Calculated properties

At the DFT-r2SCAN level, neutral oxygen at an interstitial site in Sc<sub>4</sub>ZrCu in P4/mmm (24-atom simulation cell) shows a N(E) within ~0.4 eV of E<sub>F</sub> of 1.123 states/eV per atom.